First-principles data

Compound; Theory; ΔE (vs. Cc phase) [meV per atom]
α-quartz O2Si; DFT-PBE; 7.85